Compound  Space group  Theory  Result
YPt6Al  P4/mmm  r2SCAN  orbital-resolved DOS at E_F for Y 4d (eV⁻¹ per Y atom) 0.14; orbital-resolved DOS at E_F for Pt 5d (eV⁻¹ per Pt atom) 0.79; orbital-resolved DOS at E_F for Al 3p (eV⁻¹ per Al atom) 0.11
NpTe  Pm-3m  r²SCAN+rVV10  orbital-resolved DOS at E_F for Np 6d (eV⁻¹ per Np atom) 0.30; orbital-resolved DOS at E_F for Np 5f (eV⁻¹ per Np atom) 0.29; orbital-resolved DOS at E_F for Te 5s (eV⁻¹ per Te atom) 0.002; orbital-resolved DOS at E_F for Te 5p (eV⁻¹ per Te atom) 0.034
La-Y-Au compound LaYAu  P4/nmm, no. 129  r2SCAN  orbital-resolved DOS at E_F for La 5d (eV⁻¹ per La atom) 1.09; orbital-resolved DOS at E_F for La 4f (eV⁻¹ per La atom) 0.094; orbital-resolved DOS at E_F for Y 4d (eV⁻¹ per Y atom) 0.86; orbital-resolved DOS at E_F for Au 5d (eV⁻¹ per Au atom) 0.057
Ca-Ni-Cu compound Ca2NiCu  P21/m, no. 11  r2SCAN  orbital-resolved DOS at E_F for Ca 3d (eV⁻¹ per Ca atom) 0.25; orbital-resolved DOS at E_F for Ni 3d (eV⁻¹ per Ni atom) 0.38; orbital-resolved DOS at E_F for Cu 3d (eV⁻¹ per Cu atom) 0.070
LiRhP (lithium rhodium phosphide)  P4/nmm, no. 129  r2SCAN  orbital-resolved DOS at E_F for Rh 4d (eV⁻¹ per Rh atom) 1.08; orbital-resolved DOS at E_F for P 3p (eV⁻¹ per P atom) 0.67
Sc-Pd-Au compound Sc4Pd3Au  R-3m, no. 166  r2SCAN  orbital-resolved DOS at E_F for Sc 3d (eV⁻¹ per Sc atom) 0.68; orbital-resolved DOS at E_F for Pd 4d (eV⁻¹ per Pd atom) 0.19; orbital-resolved DOS at E_F for Au 5d (eV⁻¹ per Au atom) 0.089
Y2TiIr4Ge3 (yttrium titanium iridium germanide)  P-4m2, no. 115  r2SCAN  orbital-resolved DOS at E_F for Y 4d (eV⁻¹ per Y atom) 0.61; orbital-resolved DOS at E_F for Ti 3d (eV⁻¹ per Ti atom) 1.05; orbital-resolved DOS at E_F for Ir 5d (eV⁻¹ per Ir atom) 0.33; orbital-resolved DOS at E_F for Ge 4s (eV⁻¹ per Ge atom) 0.036; orbital-resolved DOS at E_F for Ge 4p (eV⁻¹ per Ge atom) 0.31
Ta3BC2  I4/mmm, no. 139  r2SCAN  orbital-resolved DOS at E_F for Ta 5d (eV⁻¹ per Ta atom) 0.40; orbital-resolved DOS at E_F for B 2p (eV⁻¹ per B atom) 0.16; orbital-resolved DOS at E_F for C 2p (eV⁻¹ per C atom) 0.18
Y-Sc-Zn compound Y2ScZn3  P-3m1, no. 164  r2SCAN  orbital-resolved DOS at E_F for Y 4d (eV⁻¹ per Y atom) 1.25; orbital-resolved DOS at E_F for Sc 3d (eV⁻¹ per Sc atom) 1.33; orbital-resolved DOS at E_F for Zn 3d (eV⁻¹ per Zn atom) 0.020
CuAu5Zn6  Immm  r2SCAN  orbital-resolved DOS at E_F for Cu 3d (eV⁻¹ per Cu atom) 0.060; orbital-resolved DOS at E_F for Au 5d (eV⁻¹ per Au atom) 0.052; orbital-resolved DOS at E_F for Zn 3d (eV⁻¹ per Zn atom) 0.005
Y-Sn compound Y5Sn  Cmmm, no. 65  r2SCAN  orbital-resolved DOS at E_F for Y 4d (eV⁻¹ per Y atom) 0.98; orbital-resolved DOS at E_F for Sn 5s (eV⁻¹ per Sn atom) 0.017; orbital-resolved DOS at E_F for Sn 5p (eV⁻¹ per Sn atom) 0.17
U2CoC2H  Immm  r2SCAN  orbital-resolved DOS at E_F for U 6d (eV⁻¹ per U atom) 0.26; orbital-resolved DOS at E_F for U 5f (eV⁻¹ per U atom) 1.76; orbital-resolved DOS at E_F for Co 3d (eV⁻¹ per Co atom) 0.38; orbital-resolved DOS at E_F for C 2p (eV⁻¹ per C atom) 0.076; orbital-resolved DOS at E_F for H 1s (eV⁻¹ per H atom) 0.022